First-principles data

crystal	case	method	remark	result
zinc substituted for lithium at the 180° domain wall on the (11-20) plane of LiNbO3 (space group R3c)	Y-type wall, q = +1, defect at (0.25, 0.25, 0.25) in the rhombohedral cell of the paraelectric parent, 82 Å² of wall per defect	r2SCAN+rVV10	not checked against measurements; uncorrected for its images' field, which can attract the wall	domain-wall binding energy of the defect (positive = bound) 0.007 eV; unsigned energy difference of the defect between the two domains 0.001 eV
La dopant on the Hf site at the 180° (010) domain wall in orthorhombic Pca2_1 Hf0.5Zr0.5O2	tetragonal distortion pattern retained, polar layers in registry, alternating (001) cation planes, q = -1, defect at fractional coordinates (0, 0, 0) of the nonpolar parent, 53 Å² of wall per defect	PBEsol on r2SCAN+rVV10 geometries	not checked against measurements; the wall slides freely from some places; uncorrected for its images' field, which can attract the wall	domain-wall binding energy of the defect (positive = bound) 0.187 eV
O vacancy at the 180° domain boundary on the (010) plane in polar Pca2₁ Hf0.5Zr0.5O2	with the tetragonal pattern kept and the polar layers in register, cations ordered in planes that alternate along c, at +1% biaxial strain across the polar axis, charge +2, defect at (0.25, 0.75, 0.25) of the non-polar parent's cell, 3-fold O site, one defect per 53 Å² of wall	HSE06 on r2SCAN+rVV10 geometries	not checked against measurements; the periodic cell distorts the wall's potential step; the wall slides freely from some places; the wall is held partway through a step, so it depends on the defects' spacing; uncorrected for its images' field, which can attract the wall	domain-wall binding energy of the defect (positive = bound) 0.451 eV
Ce dopant on the Hf site at the 180° (010) domain wall in orthorhombic Pca2_1 HfO2	unflipped tetragonal distortion, zero polar-layer shift across the wall, q = 0, defect at x = 0, y = 0, z = 0 of the nonpolar parent cell, areal density 1/(53 Å²) on the wall	r2SCAN+rVV10	not checked against measurements	domain-wall binding energy of the defect (positive = bound) 0.267 eV; unsigned energy difference of the defect between the two domains 0.001 eV
substitutional Be on the Al site at the 180° domain wall lying in the (21-30) plane of wurtzite AlN	IDB* structure, kink-kink separation 2.5 cells, kink-mediated wall motion using the existing kinks, defect charge state q = -1, areal density 1/(82 Å²) on the wall	LDA on r2SCAN+rVV10 geometries	not checked against measurements; uncorrected for its images' field, which can attract the wall	domain-wall binding energy of the defect (positive = bound) 0.144 eV; unsigned energy difference of the defect between the two domains 0.000 eV
La_Hf–V_O complex at the head-to-tail 90° (011) domain wall in orthorhombic Pca21 HfO2	a twin that exchanges b and c, by the operation (a,c,b), charge +1, defect at (0.5, 0, 0.5) and (0.25, -0.25, 0.75) of the non-polar parent's cell, 3-fold O site, one defect per 74 Å² of wall	r2SCAN on r2SCAN+rVV10 geometries	not checked against measurements; the periodic cell distorts the wall's potential step; the wall slides freely from some places; uncorrected for its images' field, which can attract the wall	domain-wall binding energy of the defect (positive = bound) 0.855 eV
La-for-Ba substitution at the (100) 180° domain wall of tetragonal BaTiO3	a and b constrained to SrTiO3 substrate values, total defect charge q = +1, defect at x, y, z = (0, 0, 0) in the non-polar parent phase cell, one per 65 Å² of wall area	r2SCAN+rVV10	not checked against measurements; the defect partly reverses its neighbours; uncorrected for its images' field, which can attract the wall	domain-wall binding energy of the defect (positive = bound) 0.001 eV; unsigned energy difference of the defect between the two domains 0.000 eV
Mg in place of Ti paired with a vacancy of O at the 180° domain wall on (100) in tetragonal PbTiO3	with a and b clamped to SrTiO3, charge 0, defect at (0.5, 0.5, 0.5) and (0.5, 0.5, 0) of the non-polar parent's cell, one defect per 65 Å² of wall	LDA on r2SCAN+rVV10 geometries	not checked against measurements; the defect partly reverses its neighbours	domain-wall binding energy of the defect (positive = bound) 0.082 eV; unsigned energy difference of the defect between the two domains 0.232 eV